Calculated properties

crystal; system; method; remark; ε_vert(-1→0) − E_VBM(a-In2O3) [eV]; energy gained by relaxing the defect in charge state 0 from the geometry of charge state -1 [eV]; ΔQ between the relaxed geometries of charge states 0 and -1 [amu^½ Å]
interstitial oxygen near the interface between amorphous HfO2 and the underlying amorphous In2O3; 1.4 Å deep in the a-In2O3 layer measured from interface 1, with bonds to 2 In and 1 O when charged +2, and to 4 In when charged -2; HSE06; "one site in one model; one charge is only metastable; the glass itself may hold the carrier; not converged with the cell's size; this method missed its lab check; includes rebonding"; 0.05; 2.30; 21.9